Computed values

an adlayer of atomic P on Si-terminated hexagonal MoSi2(10-11), 1.07 nm² cell; rev-vdW-DF2 (remark: not checked against measurements; the surface itself rearranges); average formation energy per adsorbate with respect to PH₃ and H₂ gases, 7.5 adsorbates/nm² -0.84 eV; average formation energy per adsorbate with respect to PH₃ and H₂ gases, 9.4 adsorbates/nm² -0.72 eV; average formation energy per adsorbate with respect to PH₃ and H₂ gases, 11.2 adsorbates/nm² -0.63 eV; average formation energy per adsorbate with respect to PH₃ and H₂ gases, 13.1 adsorbates/nm² -0.54 eV; average formation energy per adsorbate with respect to PH₃ and H₂ gases, 15.0 adsorbates/nm² -0.42 eV
I/C54-TiSi₂(111) adlayer system with atomic I on the Si termination, 1.36 nm² cell; optB88-vdW//rev-vdW-DF2 (remark: not checked against measurements); adsorbate formation energy averaged over the layer, 0.7 nm⁻², with the chemical potential set by I2(g) -1.34 eV; adsorbate formation energy averaged over the layer, 2.2 nm⁻², with the chemical potential set by I2(g) -1.35 eV; adsorbate formation energy averaged over the layer, 3.7 nm⁻², with the chemical potential set by I2(g) -1.35 eV; adsorbate formation energy averaged over the layer, 4.4 nm⁻², with the chemical potential set by I2(g) -1.35 eV; adsorbate formation energy averaged over the layer, 5.1 nm⁻², with the chemical potential set by I2(g) -1.28 eV; adsorbate formation energy averaged over the layer, 5.9 nm⁻², with the chemical potential set by I2(g) -1.24 eV
an adlayer of atomic N on Mo(111), 1.2 nm² cell; RPBE//rev-vdW-DF2; adsorbate formation energy averaged over the layer, 0.8 nm⁻², with the chemical potential set by N₂(g) -1.07 eV; adsorbate formation energy averaged over the layer, 5.8 nm⁻², with the chemical potential set by N₂(g) -1.10 eV